Simulation summary

We ran BEEF-vdW on Fr₃YF₆ (space group I4/m) and found that its mean electron effective mass is 0.44 m_e.